Crystal  Symmetry  Method  Result
Mg8Pt2Sn  C2/m  r2SCAN  hyperbolic bandwidth 0.00 eV; interband ε2 averaged over 800–2500 nm 42
AcBr2H  P63/mmc  r2SCAN+rVV10 shifted to the HSE06 gap  direct-transition absorption onset at α = 1 × 10⁴ cm⁻¹ 5.51 eV; calculated energy difference ΔE (absorption onset minus band gap) 0.20 eV; direct-transition absorption onset at α = 10 × 10⁴ cm⁻¹ 5.66 eV; α_dir(589 nm) 0.00 per μm; theoretical maximum power conversion efficiency of a 0.5 μm thick solar cell from direct absorption 0.0 %
F6Fr2KSm  Fm-3m  r2SCAN  enthalpy of formation -3.5 eV per atom
Ag4BaCa2Mg  R-3m  r2SCAN  imaginary part of the dielectric constant due to interband transitions at 0.5 eV 40; imaginary part of the dielectric constant due to interband transitions at 0.75 eV 48; imaginary part of the dielectric constant due to interband transitions at 1 eV 51; imaginary part of the dielectric constant due to interband transitions at 1.25 eV 29; imaginary part of the dielectric constant due to interband transitions at 1.5 eV 18; imaginary part of the dielectric constant due to interband transitions at 2 eV 14